DFT results

1. InTi₃ (space group Imm2): GGA-PBEsol average bond length from In to its 12 closest atoms 2.919 Å
2. Au2Ag7InSn2 (space group Amm2): GGA-PBEsol average bond length from In to its 12 closest atoms 3.008 Å